| Compound | System | Theory | Remark | 0 K dissociation energy [eV] |
|---|---|---|---|---|
| gas-phase dissociation Zn(iPr)2⁺ → Zn(iPr) + iPr⁺ | - | ωB97M-V//ωB97X-D3(BJ) | not checked against measurements | 2.10 |
| ReO2F⁺ → ReO2⁺ + F (gas phase) | - | ωB97M-V//ωB97X-D3(BJ) | not checked against measurements; a ground state's spin is unsure | 5.11 |
| loss of PH3⁺ from gaseous SiCl2(PH3)⁺ to leave neutral SiCl2 | - | ωB97M-V//ωB97X-D3(BJ) | not checked against measurements | 2.16 |
| gas-phase dissociation MoMeCl4⁻ → MoCl4⁻ + CH3 | - | ωB97M-V//ωB97X-D3(BJ) | not checked against measurements | 1.87 |
| gas-phase dissociation TeH(OEt)⁻ → Te(OEt) + H⁻ | - | ωB97M-V//ωB97X-D3(BJ) | not checked against measurements | 2.58 |
| gas-phase dissociation Mo(NtBu)Cl2⁺ → Mo(NtBu)Cl⁺ + Cl | - | ωB97M-V//ωB97X-D3(BJ) | not checked against measurements | 3.59 |
| the gas-phase dissociation CF⁻ → C⁻ + F | - | ωB97M-V//ωB97X-D3(BJ) | not checked against measurements | 4.87 |
| loss of NCO⁺ from gaseous SiCl2(NCO)⁺ to leave neutral SiCl2 | - | ωB97M-V//ωB97X-D3(BJ) | not checked against measurements | 7.14 |
| gas-phase dissociation InMe2(dmp)⁻ (rearranged) → InMe(dmp)⁻ + CH3 | dmp: 3-dimethylaminopropyl | ωB97M-V//ωB97X-D3(BJ) | not checked against measurements; the ion is at best metastable; a dipole-bound anion wouldn't show in this basis | 1.59 |
| breakup of the free negative ion GeH2(NH2)⁻ into GeH(NH2)⁻ and H fragments | - | ωB97M-V//ωB97X-D3(BJ) | not checked against measurements | 2.94 |
| gas-phase dissociation SiH2(NHtBu)⁻ → SiH(NHtBu) + H⁻ | - | ωB97M-V//ωB97X-D3(BJ) | not checked against measurements | 2.43 |
| breakup of the free negative ion SbClBr⁻ into SbBr⁻ and Cl fragments | - | ωB97M-V//ωB97X-D3(BJ) | not checked against measurements; a ground state's spin is unsure | 3.46 |
| TeHCl⁺ → TeCl⁺ + H (gas phase) | - | ωB97M-V//ωB97X-D3(BJ) | not checked against measurements | 2.52 |
| the gas-phase dissociation cyclopentanone⁺ → C5H7O⁺ (SMILES O=C1[CH]CCC1) (rearranged) + H | - | ωB97M-V//ωB97X-D3(BJ) | not checked against measurements | 2.20 |
| gas-phase dissociation Cu(acac)(PF3)⁺ → Cu(PF3)⁺ + acac | acac: acetylacetonato | ωB97M-V//ωB97X-D3(BJ) | not checked against measurements | 2.95 |
| the gas-phase dissociation WOCl4(NCMe)⁺ → WOCl3(NCMe) + Cl⁺ | NCMe: acetonitrile | ωB97M-V//ωB97X-D3(BJ) | not checked against measurements | 5.82 |
| the gas-phase dissociation MoF3Cl⁺ → MoF2Cl⁺ + F | - | ωB97M-V//ωB97X-D3(BJ) | not checked against measurements | 4.41 |
| loss of neutral SH from As(SH)2⁻ to form As(SH)⁻ in the gas phase | - | ωB97M-V//ωB97X-D3(BJ) | not checked against measurements | 2.97 |
| the gas-phase dissociation IrCp(CO)⁻ → IrCp⁻ + CO | - | ωB97M-V//ωB97X-D3(BJ) | not checked against measurements | 3.20 |
| CF3CHO⁺ → CF3CO⁺ + H (gas phase) | parent molecule: trifluoroacetaldehyde | ωB97M-V//ωB97X-D3(BJ) | not checked against measurements | 1.42 |
| the gas-phase dissociation SnCl4(PMe3)⁻ → SnCl4⁻ + PMe3 | - | ωB97M-V//ωB97X-D3(BJ) | not checked against measurements | 0.38 |
| Cl⁻ + CHF2 dissociation channel of the weakly bound gas-phase adduct CHF2Cl⁻ | - | ωB97M-V//ωB97X-D3(BJ) | not checked against measurements | 0.57 |
| breakup of the free diatomic anion PbF⁻ into Pb⁻ and a neutral fluorine atom | - | ωB97M-V//ωB97X-D3(BJ) | not checked against measurements | 4.63 |
| WHCl3⁻(g) → WHCl2(g) + Cl⁻(g) | - | ωB97M-V//ωB97X-D3(BJ) | not checked against measurements | 2.63 |
| RuBr2(CO)2⁺ → RuBr(CO)2⁺ + Br (gas phase) | - | ωB97M-V//ωB97X-D3(BJ) | not checked against measurements; a ground state's spin is unsure | 1.82 |
| the gas-phase dissociation FeCl2(CO)⁺ → FeCl(CO)⁺ + Cl | - | ωB97M-V//ωB97X-D3(BJ) | not checked against measurements | 2.09 |
| gas-phase dissociation Ru(EtCp)(CO)⁺ → Ru(CO)⁺ + EtCp | - | ωB97M-V//ωB97X-D3(BJ) | not checked against measurements | 4.77 |
| gas-phase dissociation Cu(dmap)2⁻ (rearranged) → Cu(dmap) + dmap⁻ | dmap: 1-dimethylamino-2-propoxo | ωB97M-V//ωB97X-D3(BJ) | not checked against measurements | 2.84 |
| the gas-phase dissociation MoOCl(OEt)⁺ → MoO(OEt)⁺ + Cl | - | ωB97M-V//ωB97X-D3(BJ) | not checked against measurements | 3.69 |
| gas-phase dissociation TaF4(SMe)⁻ → TaF4 + SMe⁻ | - | ωB97M-V//ωB97X-D3(BJ) | not checked against measurements | 2.85 |
| the gas-phase dissociation SiFCl2Br⁺ → SiFClBr + Cl⁺ | - | ωB97M-V//ωB97X-D3(BJ) | not checked against measurements | 6.79 |
| breakup of the free negative ion SnFBr⁻ into SnF⁻ and Br fragments | - | ωB97M-V//ωB97X-D3(BJ) | not checked against measurements | 3.76 |